Computed values

reactant complex (RC) for TiI4 + HN(CH3)2 → Ti(N(CH3)2)I3 + HI (protolysis, gas phase), spin-zero state by r2SCAN-D4//ωB97X-D3(BJ) (remark: not checked against measurements) → enthalpy relative to the separated reactants at 298 K -57.2 kJ mol⁻¹
C$_{2}$H$_{2}$ on Al/Ni-terminated NiAl(110) with 12.8 preadsorbed Al atoms/nm², slab cell with a surface area of 0.94 nm² by rev-vdW-DF2 → d$_{min}$(C–Al), adsorbate C to surface Al 1.99 Å, intramolecular C–H bond length of the adsorbed species 1.10 Å, intra-adsorbate C–C bond length 1.46 Å
amorphous Sn–Zn mixed oxide, Sn:Zn = 1:1 in at.% by DD-PBE0 (remark: a learned potential made the glass; not checked against measurements) → high-frequency dielectric constant 3.80
cubic diamond (C), yttrium on a lattice site by r2SCAN with HSE06 band edges (remark: a charge may not be stable; not converged with the cell's size; an unsure finite-size correction; less sure for a partly filled d or f shell; the host's gap may be too narrow; this method missed its lab check) → charge-state transition level (2+/+) referenced to the VBM 0.29 eV, charge-state transition level (2+/+) under the CBM 5.00 eV
gaseous MoHCl3, name: trichlorohydridomolybdenum by PBE0-D3(BJ)//ωB97X-D3(BJ) (remark: not checked against measurements) → ionization energy without geometry relaxation 9.09 eV, adiabatic ionisation potential (AIP) 8.91 eV, EA (vertical) 1.73 eV, electron affinity (adiabatic) 2.41 eV, first VDE of the corresponding monoanion 3.06 eV
thermal atomic layer deposition of Rh on Rh(111) using Rh(CH$_{2}$CHCH$_{2}$)(CO)$_{2}$, O$_{2}$ and H$_{2}$, pulsed in that order, doses: 10 Pa for 2 s then 100 Pa for 10 s then 100 Pa for 10 s, with 5 s purges by a mean-field microkinetic model on RPBE//rev-vdW-DF2 (worse than guessing on published processes) (remark: this model missed its lab check; depends on steps whose barriers are unknown; the model has no sink for the precursor's carbon, so any that stays limits growth; unlimited, CVD-like growth from an endless supply of gas, with solid C favoured; the outcome rests on a by-product's vapour pressure, which is very unsure) → net Rh GPC at 400 °C 360 atoms/nm²
aqueous cleavage of the Si-C bond of Si(OH)2-CH2 in the ring Si(OH)2CH2(SiH2CH2)2 (a cluster model of SiC or SiCO) by F⁻, associative pathway, 3 additional explicit waters, etchant concentration 1 mol/L by PBE0-D3(BJ)/SMD//B3LYP-D4 (remark: this method missed its lab check) → Gibbs free energy of the reactant complex relative to the separated reactants at 25 °C 20.9 kJ mol⁻¹, Gibbs energy of activation Δ‡G for TS1 measured from the isolated reactants (formation of the Si-F bond, 25 °C) 75.1 kJ mol⁻¹, ΔG$_{IM}$ relative to the sum of the isolated reactants (adduct intermediate, T = 25 °C) 65.3 kJ mol⁻¹, ΔG$_{TS2}$ relative to the free reactants (Si-C breaking with H transfer, T = 25 °C) 147.4 kJ mol⁻¹, ΔG$_{PC}$ relative to isolated reactants (T = 25 °C) -46.2 kJ mol⁻¹
gaseous VO(NH2)2, name: diamidooxovanadium by ωB97M-V//ωB97X-D3(BJ) (remark: not checked against measurements) → EA (vertical) 0.44 eV, electron affinity (adiabatic) 0.93 eV, first VDE of the corresponding monoanion 1.68 eV
the gas-phase dissociative electron attachment e⁻ + HfCl3(OCH2CF3) → HfCl3⁻ + OCH2CF3 by ωB97M-V//ωB97X-D3(BJ) (remark: not checked against measurements) → thermochemical threshold E$_{th}$(0 K) 4.03 eV
adsorbate-free Ir(111), surface Ir atom (bonded to 9 Ir, and to C of the adsorbate; 0.1 Å above the adsorbate-free surface's top heavy atom) beside intact adsorbed hexafluoroacetylacetone (enol), surface coverage 0.98 nm⁻² by r2SCAN ΔSCF on r2SCAN+rVV10 geometries (remark: its lab check passed, but had no case like this) → Fermi-referenced Ir 4f7/2 XPS binding energy calibrated to a single measured peak 60.44 eV, Ir 4f7/2 relative binding energy (substrate line set to zero) -0.37 eV, initial-state part of BE(Ir 4f7/2) − BE(substrate Ir 4f7/2) -0.50 eV, final-state term of ΔE$_{B}$(Ir 4f7/2) relative to the substrate peak 0.13 eV
trimethyl(pyrrolidino)silane adsorbed on hydroxylated monoclinic HfO2(-111), with 2.3 terminal OH and 2.3 bridging OH per nm², intact molecule, surface coverage 0.76 nm^-2 by RPBE-D3//r2SCAN+rVV10 (remark: not checked against measurements) → binding energy to the surface (negative if bound) -1.22 eV
TaP [No. 109], freestanding [100]-oriented nanowire, 1.2 nm in diameter,, wire stoichiometry Ta$_{12}$P$_{12}$, 24 atoms in the 1D unit cell, temperature 300 K, axial current flow by r²SCAN (remark: not checked against measurements; magnetic here, unlike the bulk, perhaps spuriously; functionals differ widely on its moments; not relaxed again in its lowest spin state; another spin state competes; the k-mesh may miscount a channel) → ballistic conductance G$_{b}$ 4.60 G₀, ballistic conductance per unit cross-sectional area 0.314 ×10¹⁵ S/m², ballistic conductance per unit area relative to bulk 6.14, σ/σ$_{bulk}$ (same constant τ) 3.36, percentage of ballistic conductance carried by majority-spin electrons 49 %